Calculated properties

DFT (r2SCAN) gives HgS [F-43m] (on the lattice of HgSe) a mean distance to the nearest neighbour of 2.682 Å and a mean distance from the S site to its 4 nearest neighbours of 2.682 Å. PET-OMat-S (machine-learned potential) gives Sn3Si5C4Ge4 [Pm] an energy of formation of 0.39 eV per atom.